Computed values

## Sc2O2Te (space group No. 139), n-type carriers
HSE06 + SOC results
Seebeck coefficient at 300 K (doping 1e+18 per cm³): -592 μV/K
Seebeck coefficient at 300 K (doping 1e+19 per cm³): -393 μV/K
Seebeck coefficient at 300 K (doping 1e+20 per cm³): -196 μV/K
Seebeck coefficient at 300 K (doping 1e+21 per cm³): -37 μV/K

## Cs2KRh(CN)6 (space group No. 14), hole-type charge carriers
r2SCAN + SOC results
remark: The holes are so heavy that they may hop rather than move in bands, which the calculation assumes
Seebeck coefficient at 300 K (doping 1e+18 per cm³): 760 μV/K
Seebeck coefficient at 300 K (doping 1e+19 per cm³): 561 μV/K
Seebeck coefficient at 300 K (doping 1e+20 per cm³): 362 μV/K
Seebeck coefficient at 300 K (doping 1e+21 per cm³): 153 μV/K

## tantalum(IV) chloride (TaCl4) (space group No. 12), n-type carriers
r2SCAN + SOC results
remark: The undoped crystal's own electrons and holes change the coefficient by 10 μV/K or more up to 10¹⁸ per cm³ at 900 K, and the second set's often at heavier doping and lower temperature too. Those values hang on the gap, and on giving electrons and holes the same relaxation time. r2SCAN usually makes a gap too narrow. HSE06 gives these bands a gap of 2.09 eV
Seebeck coefficient at 300 K (doping 1e+18 per cm³): -627 μV/K
Seebeck coefficient at 300 K (doping 1e+19 per cm³): -429 μV/K
Seebeck coefficient at 300 K (doping 1e+20 per cm³): -237 μV/K
Seebeck coefficient at 300 K (doping 1e+21 per cm³): -79 μV/K

## MgHg2S3 (space group No. 44), n-type carriers
r2SCAN + SOC results
Seebeck coefficient at 300 K (doping 1e+18 per cm³): -244 μV/K
Seebeck coefficient at 300 K (doping 1e+19 per cm³): -89 μV/K
Seebeck coefficient at 300 K (doping 1e+20 per cm³): -26 μV/K

## SrPS4 (space group No. 2), n-type carriers
HSE06 + SOC results
Seebeck coefficient at 300 K (doping 1e+18 per cm³): -644 μV/K
Seebeck coefficient at 300 K (doping 1e+19 per cm³): -447 μV/K
Seebeck coefficient at 300 K (doping 1e+20 per cm³): -260 μV/K
Seebeck coefficient at 300 K (doping 1e+21 per cm³): -93 μV/K

## tricalcium divanadate (Ca3V2O8) (space group No. 12), hole-type charge carriers
r2SCAN + SOC results
Seebeck coefficient at 300 K (doping 1e+18 per cm³): 689 μV/K
Seebeck coefficient at 300 K (doping 1e+19 per cm³): 491 μV/K
Seebeck coefficient at 300 K (doping 1e+20 per cm³): 295 μV/K
Seebeck coefficient at 300 K (doping 1e+21 per cm³): 122 μV/K

## Ca4MgAl2Si3O14 (space group No. 1), hole-type charge carriers
HSE06 + SOC results
remark: The holes are so heavy that they may hop rather than move in bands, which the calculation assumes
Seebeck coefficient at 300 K (doping 1e+18 per cm³): 716 μV/K
Seebeck coefficient at 300 K (doping 1e+19 per cm³): 517 μV/K
Seebeck coefficient at 300 K (doping 1e+20 per cm³): 318 μV/K
Seebeck coefficient at 300 K (doping 1e+21 per cm³): 106 μV/K

## disodium calcium diphosphate (Na2CaP2O7) (space group No. 2), hole-type charge carriers
HSE06 + SOC results
remark: The holes are so heavy that they may hop rather than move in bands, which the calculation assumes
Seebeck coefficient at 300 K (doping 1e+18 per cm³): 822 μV/K
Seebeck coefficient at 300 K (doping 1e+19 per cm³): 624 μV/K
Seebeck coefficient at 300 K (doping 1e+20 per cm³): 426 μV/K
Seebeck coefficient at 300 K (doping 1e+21 per cm³): 225 μV/K

## monazite-type strontium selenate, hole-type charge carriers
HSE06 + SOC results
remark: The holes are so heavy that they may hop rather than move in bands, which the calculation assumes
Seebeck coefficient at 300 K (doping 1e+18 per cm³): 765 μV/K
Seebeck coefficient at 300 K (doping 1e+19 per cm³): 567 μV/K
Seebeck coefficient at 300 K (doping 1e+20 per cm³): 369 μV/K
Seebeck coefficient at 300 K (doping 1e+21 per cm³): 173 μV/K

## Ba3Sc2S6 (space group No. 139), n-type carriers
r2SCAN + SOC results
Seebeck coefficient at 300 K (doping 1e+18 per cm³): -522 μV/K
Seebeck coefficient at 300 K (doping 1e+19 per cm³): -324 μV/K
Seebeck coefficient at 300 K (doping 1e+20 per cm³): -129 μV/K
Seebeck coefficient at 300 K (doping 1e+21 per cm³): -25 μV/K

## LiLaGe2 (space group No. 62), n-type carriers
r2SCAN + SOC results
remark: The undoped crystal's own electrons and holes change the coefficient by 10 μV/K or more up to 10²¹ per cm³ at 300 K, up to 10²¹ at 600 K and up to 10²¹ at 900 K, and the second set's often at heavier doping and lower temperature too. Those values, of which some even have their sign reversed, hang on the overlap, and on giving electrons and holes the same relaxation time. r2SCAN can close a real gap. HSE06 gives these bands no gap
Seebeck coefficient at 300 K (doping 1e+18 per cm³): 5 μV/K
Seebeck coefficient at 300 K (doping 1e+19 per cm³): 5 μV/K
Seebeck coefficient at 300 K (doping 1e+20 per cm³): 5 μV/K
Seebeck coefficient at 300 K (doping 1e+21 per cm³): 0 μV/K

## vacancy-ordered double perovskite cesium hexachlorotellurate (space group No. 225), hole-type charge carriers
r2SCAN + SOC results
Seebeck coefficient at 300 K (doping 1e+18 per cm³): 723 μV/K
Seebeck coefficient at 300 K (doping 1e+19 per cm³): 524 μV/K
Seebeck coefficient at 300 K (doping 1e+20 per cm³): 325 μV/K
Seebeck coefficient at 300 K (doping 1e+21 per cm³): 121 μV/K